Within r2SCAN+rVV10, SnZrHfO6 (P3m1) (remark: doubtful: it includes the strain energy of another functional's geometry) is found to have a formation energy of -3.16 eV per atom.

Within optB88-vdW, yttrium tantalate (P-4m2) is found to have a computed band gap of 2.41 eV. Experiment gives YTaO4 (phase not stated) an optical gap of 5.0 eV (luminescence excitation spectrum).

Within DFT (PBEsol), orthorhombic SnAg3 (+1.6% uniaxial strain along [001]) is found to have a density of states within about 0.2 eV of the Fermi level of 0.298 states/eV per atom.

ilmenite-type manganese metagermanate (+1.6% biaxial strain in the (0001) plane) was studied in DFT (PBEsol), where its lattice constant a equals 5.090 Å, its lattice constant c equals 14.11 Å, its density equals 5.525 g/cm³, its mean distance to the nearest neighbour equals 1.934 Å, its shortest distance from Ge to its first shell of neighbours equals 1.898 Å and its longest distance from Ge to its first shell of neighbours equals 1.966 Å. In the lab, unstrained MnGeO3 (ilmenite, R-3) shows a = 5.015, c = 14.331 Å. In the lab, unstrained MnGeO3 (orthopyroxene, Pbca) shows a density of 4.777 g/cm³ (calculated from lattice constants, X-ray diffraction).